* triclinic Sn₂InNaBr₆ [P1]: r2SCAN + SOC band gap E_g including spin-orbit coupling (r2SCAN) 2.67 eV
* Pt2Se3S [P-3m1]: r2SCAN + SOC band gap E_g including spin-orbit coupling (r2SCAN) 0.12 eV
* monoclinic PaCa₂Tl₃S₆ [C2/m]: r2SCAN + SOC band gap E_g including spin-orbit coupling (r2SCAN) 1.64 eV
* monoclinic Al₄Na₃KSe₆ [C2/m]: r2SCAN + SOC band gap E_g including spin-orbit coupling (r2SCAN) 2.26 eV